DFT results

Mo (Im-3m), Pd on Mo's site / RPBE (remark: the same calculation in PBEsol missed its lab check) / relaxation volume ΔV_rel: -0.2 Å³ / rate of change of formation energy with (110) in-plane biaxial tensile strain: 3 meV/% / slope of defect formation energy vs. axial tensile strain, uniaxial stress in the [100] direction: 2 meV/%
2H-AlN, W atom occupying an Al lattice site, lowest-energy structure taken separately for each charge / HSE06 (remark: not checked against measurements) / relaxation volume in charge state +2 with the Fermi level at the valence band maximum: 5.5 Å³ / relaxation volume for q = +2, E_F at the CBM: 19.5 Å³ / dE_f/dε_∥ ((001) biaxial strain, tension positive, charge state +2, E_F = E_VBM): 24 meV/% / strain derivative of the defect formation energy for uniaxial stress along [100] (tensile strain positive), charge state +2, E_F at the VBM, minimum over defect orientations: -6 meV/% / maximum strain derivative of the defect formation energy over orientations, uniaxial tension along [100], charge state +2, Fermi level at the VBM: 16 meV/%
anatase TiO₂ (I4₁/amd, tetragonal), vacancy on the Ti sublattice next to H in an interstitial position, lowest-energy structure taken separately for each charge / DD-r2SCAN (remark: not checked against measurements) / relaxation volume in charge state -3 with the Fermi level at the valence band maximum: 2.9 Å³ / relaxation volume for q = -3, E_F at the CBM: 3.6 Å³ / dE_f/dε_∥ ((001) biaxial strain, tension positive, charge state -3, E_F = E_VBM): -257 meV/% / strain derivative of the defect formation energy for uniaxial stress along [100] (tensile strain positive), charge state -3, E_F at the VBM, minimum over defect orientations: -107 meV/% / maximum strain derivative of the defect formation energy over orientations, uniaxial tension along [100], charge state -3, Fermi level at the VBM: -99 meV/%
fluorite-type CoSi2 (Fm-3m), Cu on Co's site next to a vacancy of Co, in the lowest form on its migration path / PBEsol (remark: a rival form or path lies close; not checked against measurements) / relaxation volume ΔV_rel: -1.4 Å³
NiSi (Pnma, orthorhombic), Ga atom occupying a Ni lattice site / r2SCAN / ΔV_rel, 192-site supercell: 8.2 Å³ / nearest defect atom–Si distance: 2.42 Å / Bader charge on the Ga point-defect atom: 0.22 e
zircon (ZrSiO₄), F atom occupying an O lattice site next to H in an interstitial position, lowest-energy structure taken separately for each charge / r2SCAN (remark: the pair may not be bound; not checked against measurements) / relaxation volume in charge state +2 with the Fermi level at the valence band maximum: 4.3 Å³ / relaxation volume for q = +2, E_F at the CBM: 13.1 Å³ / dE_f/dε_∥ ((001) biaxial strain, tension positive, charge state +2, E_F = E_VBM): -76 meV/% / strain derivative of the defect formation energy for uniaxial stress along [100] (tensile strain positive), charge state +2, E_F at the VBM, minimum over defect orientations: -111 meV/% / maximum strain derivative of the defect formation energy over orientations, uniaxial tension along [100], charge state +2, Fermi level at the VBM: 38 meV/%
RuAl (Pm-3m), Al on Ru's site / r2SCAN / ΔV_rel, 108-site supercell: 2.9 Å³ / net atomic charge of antisite Al from Bader analysis: 0.76 e
NiAl (Pm-3m, cubic), O bound to the Ni vacancy, 4 Al and 1 Ni around the oxygen atom / r2SCAN (remark: rough, from a coarse k-mesh) / relaxation volume ΔV_rel: 0.7 Å³
diamond cubic Si (Fd-3m), interstitial Ni, in the lowest form on its migration path / r2SCAN (remark: a rival form or path lies close; this method missed its lab check) / defect relaxation volume for q = 0: 4.4 Å³
TiN (Fm-3m), interstitial O, most stable site, O next to 4 Ti and 4 N / r2SCAN (remark: rough, from a coarse k-mesh) / relaxation volume ΔV_rel: 12.2 Å³
4H-SiC, B atom occupying a C lattice site next to a B atom occupying a C lattice site, lowest-energy structure taken separately for each charge / HSE06 (remark: not checked against measurements) / relaxation volume in charge state +1 with the Fermi level at the valence band maximum: 8.5 Å³ / relaxation volume for q = +1, E_F at the CBM: 8.9 Å³ / dE_f/dε_∥ ((001) biaxial strain, tension positive, charge state +1, E_F = E_VBM): -103 meV/% / strain derivative of the defect formation energy for uniaxial stress along [100] (tensile strain positive), charge state +1, E_F at the VBM, minimum over defect orientations: -97 meV/% / maximum strain derivative of the defect formation energy over orientations, uniaxial tension along [100], charge state +1, Fermi level at the VBM: 73 meV/%
C54 TiSi2 (Fddd), Sc on Ti's site / RPBE (remark: not checked against measurements) / relaxation volume ΔV_rel: 6.9 Å³ / rate of change of formation energy with (001) in-plane biaxial tensile strain: -82 meV/% / slope of defect formation energy vs. axial tensile strain, uniaxial stress in the [100] direction: -37 meV/%
quartz-type GeO₂, H in an interstitial position next to H in an interstitial position, lowest-energy structure taken separately for each charge / DD-r2SCAN (remark: the pair may not be bound; not checked against measurements) / relaxation volume in charge state +2 with the Fermi level at the valence band maximum: -2.3 Å³ / relaxation volume for q = +2, E_F at the CBM: 12.8 Å³ / dE_f/dε_∥ ((001) biaxial strain, tension positive, charge state +2, E_F = E_VBM): 30 meV/% / strain derivative of the defect formation energy for uniaxial stress along [100] (tensile strain positive), charge state +2, E_F at the VBM, minimum over defect orientations: -2 meV/% / maximum strain derivative of the defect formation energy over orientations, uniaxial tension along [100], charge state +2, Fermi level at the VBM: 35 meV/%
Al5W (P6322), W on Al's site, the 2b Al site / r2SCAN / ΔV_rel, 216-site supercell: -0.3 Å³ / nearest defect atom–Al distance: 2.75 Å
monoclinic ZrO₂, As atom occupying an O lattice site, lowest-energy structure taken separately for each charge / r2SCAN (remark: not checked against measurements) / relaxation volume in charge state +1 with the Fermi level at the valence band maximum: 15.9 Å³ / relaxation volume for q = +1, E_F at the CBM: 16.0 Å³ / dE_f/dε_∥ ((001) biaxial strain, tension positive, charge state +1, E_F = E_VBM): -218 meV/% / strain derivative of the defect formation energy under uniaxial tension along [100], charge state +1, Fermi level at the VBM: -145 meV/%
baddeleyite-type HfO₂, F atom occupying an O lattice site next to H in an interstitial position, lowest-energy structure taken separately for each charge / HSE06 (remark: not checked against measurements) / defect relaxation volume for q = 0: 1.3 Å³ / formation energy sensitivity to equibiaxial tensile strain in the (001) plane for the defect with charge 0, ∂E_form/∂ε: -51 meV/% / dE_f/dε (uniaxial stress ∥ [100], tensile ε > 0, q = 0): -26 meV/%
Rh (Fm-3m), In on Rh's site next to a vacancy of Rh, in the lowest form on its migration path / RPBE (remark: the same calculation in PBEsol missed its lab check) / relaxation volume ΔV_rel: 1.1 Å³
B1 MgO, Zr atom occupying a Mg lattice site, lowest-energy structure taken separately for each charge / r2SCAN (remark: not checked against measurements) / relaxation volume in charge state +1 with the Fermi level at the valence band maximum: 9.8 Å³ / relaxation volume for q = +1, E_F at the CBM: 19.6 Å³
HfZrO4 (Pc), F on O's site next to Mg on Hf's site, an ordered alloy, in its lowest form at each charge / DD-r2SCAN (remark: not checked against measurements) / relaxation volume in charge state -1 with the Fermi level at the valence band maximum: 0.7 Å³ / relaxation volume for q = -1, E_F at the CBM: -1.5 Å³ / dE_f/dε_∥ ((001) biaxial strain, tension positive, charge state -1, E_F = E_VBM): 22 meV/% / strain derivative of the defect formation energy under uniaxial tension along [100], charge state -1, Fermi level at the VBM: 23 meV/%
β-Si₃N₄, Mg atom occupying a Si lattice site next to an O atom occupying a N lattice site, lowest-energy structure taken separately for each charge / r2SCAN (remark: not checked against measurements) / defect relaxation volume for q = 0: 7.8 Å³
MoSi₂ (I4/mmm, tetragonal), Ag atom occupying a Mo lattice site / r2SCAN / ΔV_rel, 225-site supercell: 6.0 Å³ / nearest defect atom–Si distance: 2.68 Å / Bader charge on the Ag point-defect atom: -0.27 e
θ-TaN (P-6m2), Ir on Ta's site / PBEsol (remark: not checked against measurements) / relaxation volume ΔV_rel: 1.1 Å³ / rate of change of formation energy with (001) in-plane biaxial tensile strain: -34 meV/% / slope of defect formation energy vs. axial tensile strain, uniaxial stress in the [100] direction: -12 meV/%
CuAu-I ordered In₀.₅Ga₀.₅As, As on the Ga site, ordered phase of the alloy, minimum-energy defect configuration at each q / DD-r2SCAN (remark: not checked against measurements) / defect relaxation volume for q = 0: 12.2 Å³ / formation energy sensitivity to equibiaxial tensile strain in the (001) plane for the defect with charge 0, ∂E_form/∂ε: -72 meV/% / dE_f/dε for uniaxial stress along tetragonal [100], tension positive, charge state 0: -36 meV/%
hexagonal La₂O₃ (P-3m1, trigonal), Al atom occupying a La lattice site, lowest-energy structure taken separately for each charge / r2SCAN (remark: not checked against measurements) / relaxation volume in charge state -1 with the Fermi level at the valence band maximum: -2.7 Å³ / relaxation volume for q = -1, E_F at the CBM: -3.0 Å³
Si₂N₂O (Cmc2₁, orthorhombic), Mn atom occupying a Si lattice site, lowest-energy structure taken separately for each charge / HSE06 (remark: not checked against measurements) / defect relaxation volume for q = 0: 4.0 Å³
Al₃Sc (Pm-3m, cubic), Ga substituting for Al at the (111) antiphase boundary, R = 1/2[1-10] / r2SCAN (VASP) / relaxation volume at a bulk-like site far from the fault plane: -0.8 Å³
cubic In₂O₃, Mn in an interstitial position, ground-state configuration along the migration path / PBEsol (remark: depends on the cell's size; a rival form or path lies close; not checked against measurements) / relaxation volume in charge state +3 with the Fermi level at the valence band maximum: 13.1 Å³ / relaxation volume for q = +3, E_F at the CBM: 29.1 Å³
α-Al2O3 (R-3c), interstitial Pt, in its lowest form at each charge / DD-r2SCAN (remark: not checked against measurements) / defect relaxation volume for q = 0: 23.8 Å³ / formation energy sensitivity to equibiaxial tensile strain in the (001) plane for the defect with charge 0, ∂E_form/∂ε: -508 meV/% / dE_f/dε for uniaxial stress ∥ [100] (ε > 0 in tension, q = 0, min. over orientations): -204 meV/% / rate of change of the formation energy with uniaxial-stress tensile strain along [100], q = 0, highest value over orientations: -162 meV/%
Nb (Im-3m), Pd on Nb's site / r2SCAN / ΔV_rel, 216-site supercell: -4.2 Å³ / nearest defect atom–Nb distance: 2.87 Å / Bader charge on the Pd point-defect atom: -1.38 e
W (Im-3m, cubic), substitutional In / r2SCAN (remark: the same calculation in PBEsol missed its lab check) / relaxation volume ΔV_rel: 3.5 Å³ / rate of change of formation energy with (110) in-plane biaxial tensile strain: -84 meV/% / slope of defect formation energy vs. axial tensile strain, uniaxial stress in the [100] direction: -33 meV/%
RhSi (Pnma), W on Rh's site / r2SCAN / ΔV_rel, 192-site supercell: 3.6 Å³ / nearest defect atom–Si distance: 2.48 Å / off-centre displacement of the W defect atom from its site: 0.08 Å / Bader charge on the W point-defect atom: 0.36 e
beta-Ga2O3 (C2/m), interstitial C, in the lowest form on its migration path / HSE06 (remark: a rival form or path lies close; not checked against measurements) / relaxation volume in charge state +4 with the Fermi level at the valence band maximum: 15.0 Å³ / relaxation volume for q = +4, E_F at the CBM: 44.7 Å³